Task: estimate the PBEsol result for LaNi3Cu2 (space group Cmmm).
Answer: DOS near EF (about ±0.2 eV) 0.600 states/eV per atom, Voigt–Reuss–Hill shear modulus 60.20 GPa, E_Hill 157.7 GPa, directionally averaged bare plasma frequency 3.857 eV, product of resistivity and electron mean free path, averaged over directions 13.94 10⁻¹⁶ Ω m² and Voigt-Reuss-Hill Poisson ratio ν_VRH 0.310

Q: What does r2SCAN give for MgScCu (space group P-62m)?
A: The DOS near EF (about ±0.2 eV) is 0.846 states/eV per atom.